Simulation summary

VReF6 (vanadium rhenium fluoride) in P4/mmm | r2SCAN+U | cell volume per atom: 16 Å^3/atom
vanadium diphosphide (VP2) in C2/m | r2SCAN | cell volume per atom: 14 Å^3/atom
CaGe2F6 in P4_2/m | PBE | cell volume per atom: 26 Å^3/atom
KCrMoF7 (potassium chromium molybdenum fluoride) in P2_1/m | PBE | cell volume per atom: 21 Å^3/atom
Cs2NiO2 in I4/mmm | r2SCAN+rVV10 | cell volume per atom: 25 Å^3/atom
U2TcC2 (uranium technetium carbide) in I4/mmm | r2SCAN | cell volume per atom: 15 Å^3/atom
Li2MgHgAs2 (lithium magnesium mercury arsenide) in P-4m2 | r2SCAN | cell volume per atom: 20 Å^3/atom
RbBi2F7 in Cmmm | r2SCAN | cell volume per atom: 19 Å^3/atom
Ti2H3 in P42/nnm | PBE | cell volume per atom: 8 Å^3/atom
Ca2H(BH4)3 in C2 | r2SCAN | cell volume per atom: 10 Å^3/atom
Y2Pt2SbAs in P-4m2 | PBE | cell volume per atom: 23 Å^3/atom
molybdenum triselenide (MoSe3) in Amm2 | r2SCAN+D4 | cell volume per atom: 26 Å^3/atom